rev-vdW-DF2 gives the band of the antisymmetric Si-O stretch of OH bonded to Si (mixed with the bend of OH bonded to Si; one mode per cell) at the reacting site before the step O-H* + SiMe3Cl → O-SiMe3* + HCl on amorphous SiO$_{2}$ with 4.1 OH/nm² (1.5 nm² supercell) (remark: not checked against measurements; one small patch, and a learned potential made the glass) an I$_{IR}$ per cell (E ⊥ surface) of 29 km/mol. r2SCAN+rVV10 predicts that the band of the skeletal bend at Si bonded to B and three Si (mixed with the torsion of BH2 bonded to B; motion of the slab's own bonds; one mode per cell) at the reacting site after the step Si-H* + B2H6 → Si-B2H5* + H2 on H-saturated Si(100)-2×1 (two H per dimer, one on each Si) (1.2 nm² supercell) (remark: not checked against measurements; the product may have lower forms) has an I$_{IR}$ per cell (E ⊥ surface) of 0.1 km/mol. r2SCAN+rVV10 gives the band of the symmetric C-H stretch of CH2 bonded to two C (one mode per cell) at the reacting site after the step O-H* + Si(nPr)Cl3 → O-Si(nPr)Cl2* + HCl on hydroxylated α-Al$_{2}$O$_{3}$(0001) surface with 15.3 bridging OH groups per nm² (1.4 nm² supercell) (remark: not checked against measurements; the product may have lower forms) an I$_{IR}$ per cell (E ⊥ surface) of 2.0 km/mol. DFT-PBEsol predicts that the band of the bend of NH bonded to Mo and N (mixed with the rock of NH2 bonded to N; the higher in wavenumber of 2 such; one mode per cell) at the reacting site after the step N-MoF5* + N2H4 → N-MoF4(NHNH2)* + HF (earlier: MoF6 binds at N-H and loses F as HF; one surface proton had also moved) on β-Si3N4(0001) with 6.0 NH2 and 6.0 NH per nm² (1.5 nm² cell) (remark: not checked against measurements; the product may have lower forms) has an I$_{IR}$ per cell (E ⊥ surface) of 0.7 km/mol. r2SCAN+rVV10 predicts that the band of the O-H stretch of weakly hydrogen-bonded OH bonded to In and Zn (one mode per cell) at the reacting site after the step O-H* + O-SiH2(NEt2)* → (O)2SiH2* + HNEt2 (earlier: SiH2(NEt2)2 binds at O-H and loses NEt2 as HNEt2) on amorphous InGaZnO$_{4}$ with 6.9 OH/nm² (1.2 nm² supercell) (remark: not checked against measurements; one small patch, and a learned potential made the glass; the product may have lower forms) has an I$_{IR}$ per cell (E ⊥ surface) of 6.9 km/mol. DFT-PBEsol predicts that the band of the antisymmetric W-O stretch of O bonded to Mo and two W (one mode per cell) at the reacting site after the step MoO2Cl2 → MoO2Cl* + Cl* on clean W(110) (1.1 nm² supercell) (remark: not checked against measurements; the product may have lower forms) has an I$_{IR}$ per cell (E ⊥ surface) of 0.6 km/mol. rev-vdW-DF2 predicts that the band of the antisymmetric Ru-C stretch of CH bonded to two C and Ru (mixed with the skeletal bend at CH bonded to two C and Ru; 2 modes per cell) at the reacting site after the step RuCp2 → C10H9Ru* + H* (RuCp2 dissociates at a C-H bond of a ring) on clean Ru(0001) (1.0 nm² supercell) (remark: not checked against measurements; the product may have lower forms) has an I$_{IR}$ per cell (E ⊥ surface) of 9.2 km/mol. DFT-PBEsol predicts that the band of the Mo-Cl stretch of Cl bonded to Mo (mixed with the skeletal bend at Hf bonded to N and six O; one mode per cell) at the reacting site after the step N-H* + MoO2Cl2 → N-MoO2Cl* + HCl on aminated monoclinic-phase HfO$_{2}$(001) surface with 3.8 nm⁻² bridging NH$_{2}$ plus 3.8 nm⁻² bridging OH (1.1 nm² supercell) (remark: not checked against measurements; the product may have lower forms; less sure, as it couples to atoms that were held) has an I$_{IR}$ per cell (E ⊥ surface) of 22 km/mol. r2SCAN+rVV10 predicts that the band of the symmetric Ir-C stretch of CH bonded to two C and Ir (one mode per cell) at the reacting site before the step C5H5* + H* → CpH (earlier: CpH dissociates at a bond to H) on clean Ir(111) (1.0 nm² supercell) (remark: not checked against measurements) has an I$_{IR}$ per cell (E ⊥ surface) of 2.4 km/mol.